DFT results

one-shot HSE06 on r2SCAN+rVV10 orbitals and geometries run on unsupported 6-cation-layer ZrO2 (001) slab cleaved from the monoclinic P21/c phase, with 2 HF taken up on each face per 27 Å² cell (remark: this method missed its lab check; sensitive to the arrangement of H; the k-mesh can miss a band edge) finished: E_vac − E_VBM(bulk) averaged over both surfaces = 8.08 eV
r2SCAN+rVV10//rev-vdW-DF2 run on elementary step CH2NH* → CH2* + NH* on Al-terminated γ-phase TiAl(110) (remark: the same calculation in rev-vdW-DF2 missed its lab check; the slab's lower magnetic state isn't used) finished: activation energy (Ea) relative to the adsorbed reactant state = 0.70 eV, transition-state level on the energy profile, with the gas-phase reactant as zero = -1.07 eV